Computed values

amorphous HfO2 with a surface OH density of 6.7 nm⁻², Hf atom (in C4H12HfN2; bonded to 2 N, and to 4 O of the surface) of the adsorbed product of the step O-H* + O-Hf(NMe2)3* → (O)2Hf(NMe2)2* + HNMe2 (earlier: Hf(NMe2)4 binds at O-H and loses NMe2 as HNMe2), adsorption density 0.84 nm⁻²
functional: PBEsol ΔSCF on r2SCAN+rVV10 geometries
remark: its lab check passed, but had no case like this; one small patch, and a learned potential made the glass; its calibration, in a metal, may not carry over; the product may have lower forms; less sure for a transition metal in a compound
core-level Hf 4f7/2 binding energy (from the vacuum level of the adsorbate-free surface, calibrated to one measured line): 19.92 eV